{"compound": "Y₂O₃", "space_group": "#148", "system": "at a pressure of 2 GPa", "method": "revPBE", "remark": "doubtful: it includes the strain energy of another functional's geometry", "ΔH relative to R3̄c [meV atom⁻¹]": 57.48}
{"compound": "NbLiO₃", "space_group": "#12", "system": "at a pressure of 12 GPa", "method": "MACE-MPA-0 (machine-learned potential)", "ΔH relative to R3̄c [meV atom⁻¹]": 74.27}
{"compound": "FeLaO₃", "space_group": "#74", "system": "at a pressure of 3 GPa", "method": "MACE-MPA-0 (machine-learned potential)", "ΔH relative to R3̄c [meV atom⁻¹]": -2.14}
{"compound": "LiNbS3", "space_group": "R3c", "system": "at 16 GPa", "method": "PBEsol", "ΔH relative to R3̄c [meV atom⁻¹]": -112.3}
{"compound": "Sc₂O₃", "space_group": "#12", "system": "at a pressure of 4 GPa", "method": "LAK", "remark": "doubtful: it includes the strain energy of another functional's geometry", "ΔH relative to R3̄c [meV atom⁻¹]": 56.58}